DFT results

Mo$_{4}$VTa$_{5}$ (110) (#123), slab thickness = 9.0 Å by vdW-DF3-opt2 -> work function 4.84 eV
CuPtMg$_{4}$ (100) (#97), slab thickness = 9.6 Å by r2SCAN+D3(BJ)-ATM -> work function 3.37 eV
CoW (11-20) (#166), slab thickness = 4.0 Å by HSE06 -> work function 4.01 eV
Au2Cu (I4/mmm), (001) surface, 11.0 Å film by r2SCAN (remark: doubtful) -> work function 4.97 eV
CaRhGeSi2 (I4mm), (100) surface, 4.2 Å film by r2SCAN -> work function 4.31 eV
PbCa (110) (#123), slab thickness = 10.1 Å by HSE06 (remark: doubtful) -> work function 2.89 eV
Ta2WMn (Fm-3m), (110) surface, 11.1 Å film by LDA -> work function 4.55 eV
CuAgCo$_{2}$ (11-20) (#160), slab thickness = 7.8 Å by vdW-DF-cx -> work function 4.41 eV